Calculated properties

According to r²SCAN+rVV10, a free-standing (-111) film of 6 cation layers cut from monoclinic (P21/c) ZrO2 (bare, doped with 1 Mg for Zr and 1 O vacancy per 44 Å² cell, dopants in the outermost cation layer) (remark: not checked against measurements) has a ⟨ECoN⟩ of Mg of 3.9, an average Mg–ligand distance in the first coordination shell of 2.030 Å, an average q_Bader(Mg) of 1.70 e, a shortest Mg–V_O distance of 2.39 Å and an avg. bond-vector change (far from dopants) of 0.01 Å.